Calculated properties

dissociation of adsorbed SiH3CH3 into SiH2CH3* and H* on the Ru/Si-terminated (110) surface of CsCl-type RuSi at a Cl precoverage of 7.2 nm⁻² (lateral cell area: 0.97 nm²) was studied in harmonic transition-state theory on rev-vdW-DF2 (remark: this method missed its lab check on clean surfaces' barriers; the surface itself rearranges; the layer rearranges into a higher form than its reference, and a lower one may exist), where its lg(k_rev/s⁻¹) at 300 °C, site-normalised, unit coverages equals 9.3 and its log10(reaction probability per collision from the gas) at 300 °C, site blocking by the layer ignored equals -0.4.
the gas-phase dissociative electron attachment e⁻ + FeCpMe(CO)2 → FeMe(CO)2 + Cp⁻ was studied in r²SCAN-D4//ωB97X-D3(BJ) (remark: not checked against measurements; the double hybrid and the other functionals disagree; a ground state's spin is unsure), where its reaction threshold energy from thermochemistry at 0 K equals 2.28 eV.